Simulation summary

* AgAu (space group No. 51): r²SCAN reflectance at 450 nm 46 %, reflectance at 550 nm 83 %, reflectance at 633 nm 90 %, reflectance at 650 nm 90 %
* Sr<sub>2</sub>Ca<sub>6</sub>PtAg (space group No. 225): r²SCAN reflectance at 450 nm 57 %, reflectance at 550 nm 64 %, reflectance at 633 nm 64 %, reflectance at 650 nm 64 %
* SrSiH (space group No. 166): r²SCAN reflectance at 450 nm 29 %, reflectance at 550 nm 32 %, reflectance at 633 nm 30 %, reflectance at 650 nm 30 %
* ZrNb<sub>6</sub>Sn<sub>6</sub> (space group No. 191): r²SCAN reflectance at 450 nm 47 %, reflectance at 550 nm 51 %, reflectance at 633 nm 54 %, reflectance at 650 nm 54 %